DFT results

Task: estimate the r²SCAN+rVV10 result for Mg-doped rutile TiO₂ with 1 Mg replacing Ti and 1 O vacancy per 8 formula units ((101) film strained to lattice-match IrO₂, minimum-energy configuration among those sampled, P1 space group) (remark: not checked against measurements; for one orientation of the dopants).
Answer: fractional contribution of oxygen to the valence band edge 0.98, Ti character of the CBM 0.94 and O character of the CBM 0.06

Task: estimate the r²SCAN+rVV10 result for Sc/Nb-substituted SrTiO₃ in the perovskite structure (1 Ti-site Sc and 1 Ti-site Nb per 4 f.u.) (lowest-energy configuration found, zero stress, space group P1) (remark: not checked against measurements).
Answer: fractional contribution of oxygen to the valence band edge 0.97, Ti character of the CBM 0.92 and O character of the CBM 0.06

Task: estimate the r²SCAN+rVV10 result for perovskite SrTiO₃ with 2 Sr replaced by La and 2 Ti by Al in a supercell of 8 formula units (one quasi-random cell, stress-free, space group Amm2) (remark: not checked against measurements).
Answer: fractional contribution of oxygen to the valence band edge 0.96 and Ti character of the CBM 0.95

Q: What does r²SCAN+rVV10 give for a rutile-type TiO₂–SiO₂ superlattice with (100) interfaces (1 and 1 cation planes in turn, stress-free, space group Cmmm) (remark: not checked against measurements)?
A: The fractional contribution of oxygen to the valence band edge is 0.99, the Ti character of the CBM is 0.83, the O character of the CBM is 0.10 and the Si character of the CBM is 0.06.

Q: What does r²SCAN+rVV10 give for TiO₂ (anatase, 8 f.u.) with 2 of the Ti sites occupied by Ca and 2 of the O sites vacant (most stable configuration found, cell and ions fully relaxed, P1̄ symmetry) (remark: not checked against measurements; the anatase cell is probably only metastable; the anatase cell is partly reconstructed)?
A: The fractional contribution of oxygen to the valence band edge is 0.91, the fractional contribution of titanium to the valence band edge is 0.06 and the Ti character of the CBM is 0.97.

Q: What does r²SCAN+rVV10 give for rutile TiO2 with 4 In for Ti and 2 O vacancies in 8 formula units (lowest arrangement found, stress-free, space group Imma) (remark: not checked against measurements; the rutile cell is probably only metastable)?
A: The fractional contribution of oxygen to the valence band edge is 0.96, the Ti character of the CBM is 0.83, the O character of the CBM is 0.12 and the In character of the CBM is 0.05.

Task: estimate the r²SCAN+rVV10 result for TiO₂:Al,Ta (rutile, 1 Al_Ti + 1 Ta_Ti in 8 f.u.) (most stable structure found, monoclinic Cm, (110) film epitaxially constrained to MoO₂) (remark: not checked against measurements; for one orientation of the dopants).
Answer: fractional contribution of oxygen to the valence band edge 0.95, fractional contribution of titanium to the valence band edge 0.05, Ti character of the CBM 0.79, O character of the CBM 0.11 and Ta character of the CBM 0.10

Q: What does r²SCAN+rVV10 give for rutile TiO2 with 2 Al for Ti and 1 O vacancy in 16 formula units (lowest arrangement found, (101) film strained 50% of the way to the lattice of IrO2, space group Cm) (remark: not checked against measurements; the rutile cell can't hold a distortion that may lower it; functionals give different space groups; for one orientation of the dopants)?
A: The fractional contribution of oxygen to the valence band edge is 0.98, the Ti character of the CBM is 0.95 and the O character of the CBM is 0.05.

Q: What does r²SCAN+rVV10 give for TiO₂ (anatase) with mixed substitutional and interstitial Sc doping (3 in place of Ti and 1 interstitial per 12 f.u.) (lowest-energy configuration found, zero stress, space group P1) (remark: not checked against measurements)?
A: The fractional contribution of oxygen to the valence band edge is 0.96, the Ti character of the CBM is 0.84, the O character of the CBM is 0.09 and the Sc character of the CBM is 0.07.

Q: What does r²SCAN+rVV10 give for a rutile-type TiO₂–SnO₂ superlattice with (001) interfaces (3 and 1 cation planes in turn, stress-free, space group Imma) (remark: not checked against measurements)?
A: The fractional contribution of oxygen to the valence band edge is 0.99, the Ti character of the CBM is 0.82, the O character of the CBM is 0.09 and the Sn character of the CBM is 0.09.

Task: estimate the r²SCAN+rVV10 result for a rutile-type TiO₂–GeO₂ superlattice with (001) interfaces (3 and 1 cation planes in turn, stress-free, space group Amm2) (remark: not checked against measurements).
Answer: fractional contribution of oxygen to the valence band edge 0.99, Ti character of the CBM 0.80, O character of the CBM 0.11 and Ge character of the CBM 0.09

Q: What does r²SCAN+rVV10 give for anatase TiO₂ co-doped with 2 Y and 1 W on Ti sites per 8 formula units (lowest-energy configuration found, zero stress, space group P1) (remark: not checked against measurements; the anatase cell is partly reconstructed)?
A: The fractional contribution of oxygen to the valence band edge is 0.94 and the Ti character of the CBM is 0.93.

Q: What does r²SCAN+rVV10 give for the perovskite phase of BaZrO₃ (sp. gr. I4/mcm, zero applied stress) (remark: not checked against measurements; its symmetry isn't settled)?
A: The fractional contribution of oxygen to the valence band edge is 0.99, the Zr character of the CBM is 0.89 and the Ba character of the CBM is 0.07.

Task: estimate the r²SCAN+rVV10 result for the anatase polymorph of TiO₂ with substitution of 2 Ti by La and 2 O by F in every 8 formula units (most stable configuration found, cell and ions fully relaxed, P1̄ symmetry) (remark: not checked against measurements; the anatase cell is partly reconstructed).
Answer: fractional contribution of oxygen to the valence band edge 0.92, fractional contribution of fluorine to the valence band edge 0.05 and Ti character of the CBM 0.98

Task: estimate the r²SCAN+rVV10 result for an anatase cell of 12 TiO₂ units in which aluminum replaces 2 of the titanium atoms and 1 oxygen atom is missing (single stress-free SQS cell, P1) (remark: not checked against measurements).
Answer: fractional contribution of oxygen to the valence band edge 0.96, Ti character of the CBM 0.93 and O character of the CBM 0.07

Task: estimate the r²SCAN+rVV10 result for rock-salt-structured MgO with Mg-site Be substitution (8 in 16 f.u.) (single stress-free SQS cell, P1) (remark: not checked against measurements; the rock-salt cell is probably only metastable).
Answer: fractional contribution of oxygen to the valence band edge 0.97, O character of the CBM 0.53, Be character of the CBM 0.26 and Mg character of the CBM 0.21

Q: What does r²SCAN+rVV10 give for rutile TiO₂ with 2 Ti replaced by Hf in a supercell of 8 formula units (single stress-free SQS cell, P1) (remark: not checked against measurements)?
A: The fractional contribution of oxygen to the valence band edge is 0.98, the Ti character of the CBM is 0.92 and the O character of the CBM is 0.06.

Task: estimate the r²SCAN+rVV10 result for anatase TiO₂ co-doped with 1 Ga and 1 P on Ti sites per 8 formula units (lowest-energy configuration found, zero stress, space group P1) (remark: not checked against measurements).
Answer: fractional contribution of oxygen to the valence band edge 0.95, fractional contribution of titanium to the valence band edge 0.05 and Ti character of the CBM 0.97

Task: estimate the r²SCAN+rVV10 result for r-TiO₂ (rutile phase) ((110) film strained 50% of the way to the lattice of MoO2, space group Imma) (remark: not checked against measurements).
Answer: fractional contribution of oxygen to the valence band edge 0.94, fractional contribution of titanium to the valence band edge 0.06, Ti character of the CBM 0.95 and O character of the CBM 0.05

Q: What does r²SCAN+rVV10 give for In/Nb-substituted SrTiO₃ in the perovskite structure (1 Ti-site In and 1 Ti-site Nb per 4 f.u.) (lowest-energy configuration found, zero stress, space group P1) (remark: not checked against measurements)?
A: The fractional contribution of oxygen to the valence band edge is 0.98, the Ti character of the CBM is 0.90 and the O character of the CBM is 0.07.

Task: estimate the r²SCAN+rVV10 result for the anatase polymorph of TiO₂ with substitution of 1 Ti by Ta and 1 O by N in every 16 formula units (most stable of the arrangements considered, mechanically free, symmetry Pm) (remark: not checked against measurements).
Answer: fractional contribution of oxygen to the valence band edge 0.56, fractional contribution of nitrogen to the valence band edge 0.34, fractional contribution of titanium to the valence band edge 0.07 and Ti character of the CBM 0.96

Task: estimate the r²SCAN+rVV10 result for Dy-doped rutile TiO₂ with 2 Dy replacing Ti and 1 O vacancy per 16 formula units (lowest-energy configuration found, zero stress, space group P1) (remark: not checked against measurements; the rutile cell is partly reconstructed; the rutile cell can't hold a distortion that may lower it; 4f levels left out).
Answer: fractional contribution of oxygen to the valence band edge 0.98, Ti character of the CBM 0.93 and O character of the CBM 0.06

Task: estimate the r²SCAN+rVV10 result for Ti-site-substituted SrTiO₃ in the perovskite structure (1 Zr per 4 f.u.) ((001) epi layer, fully strained to SrVO₃, sp. gr. P4) (remark: not checked against measurements; for one orientation of the dopants).
Answer: fractional contribution of oxygen to the valence band edge 0.96 and Ti character of the CBM 0.96

Task: estimate the r²SCAN+rVV10 result for the anatase polymorph of TiO₂ with substitution of 1 Ti by Ga and 1 O by Cl in every 16 formula units (lowest-energy configuration found, zero stress, space group P1) (remark: not checked against measurements).
Answer: fractional contribution of oxygen to the valence band edge 0.96 and Ti character of the CBM 0.97

Q: What does r²SCAN+rVV10 give for the perovskite phase of SrGeO₃ (stress-free, space group Pm-3m) (remark: not checked against measurements; its symmetry isn't settled)?
A: The fractional contribution of oxygen to the valence band edge is 0.99, the Ge character of the CBM is 0.76 and the O character of the CBM is 0.24.

Q: What does r²SCAN+rVV10 give for perovskite SrTiO₃ with 6 Sr replaced by La and 6 Ti by Al in a supercell of 8 formula units (one quasi-random cell, stress-free, space group Ama2) (remark: not checked against measurements)?
A: The fractional contribution of oxygen to the valence band edge is 0.96, the Ti character of the CBM is 0.83 and the O character of the CBM is 0.13.

Task: estimate the r²SCAN+rVV10 result for the perovskite phase of SrZrO₃ ((110) thin film at a biaxial misfit strain of -2%, Pnma symmetry) (remark: not checked against measurements).
Answer: fractional contribution of oxygen to the valence band edge 0.94, Zr character of the CBM 0.86, Sr character of the CBM 0.09 and O character of the CBM 0.05

Task: estimate the r²SCAN+rVV10 result for rutile TiO₂ with 4 Ti replaced by Hf in a supercell of 8 formula units (single SQS, zero stress, space group Cm) (remark: not checked against measurements).
Answer: fractional contribution of oxygen to the valence band edge 0.99, Ti character of the CBM 0.86, Hf character of the CBM 0.08 and O character of the CBM 0.06

Task: estimate the r²SCAN+rVV10 result for Ruddlesden-Popper Sr5Ti4O13 ((001) film clamped to the lattice of SrVO3, space group Ccce) (remark: not checked against measurements).
Answer: fractional contribution of oxygen to the valence band edge 0.96 and Ti character of the CBM 0.95

Q: What does r²SCAN+rVV10 give for the anatase modification of TiO₂ (film orientation: (112), biaxial strain: -2%, SG: C2/c) (remark: not checked against measurements)?
A: The fractional contribution of oxygen to the valence band edge is 0.97 and the Ti character of the CBM is 0.98.

Task: estimate the r²SCAN+rVV10 result for TiO₂:Al,F (rutile, 1 Al_Ti + 1 F_O in 8 f.u.) ((110) film strained to lattice-match MoO₂, minimum-energy configuration among those sampled, P1 space group) (remark: not checked against measurements).
Answer: fractional contribution of oxygen to the valence band edge 0.93, fractional contribution of titanium to the valence band edge 0.06, Ti character of the CBM 0.92 and O character of the CBM 0.08

Q: What does r²SCAN+rVV10 give for perovskite-type BaTiO₃ with 2 La and 1 vacancy, both on the Ba sublattice, per 8 formula units (most stable configuration found, cell and ions fully relaxed, Cm symmetry) (remark: not checked against measurements)?
A: The fractional contribution of oxygen to the valence band edge is 0.98 and the Ti character of the CBM is 0.95.